First-principles data

CdMnS2 in R3m, neutral point defect V_S by r2SCAN+rVV10 → formation energy of a vacancy of the most electronegative species 2.67 eV, change in total cell magnetization due to one vacancy 0.00 μB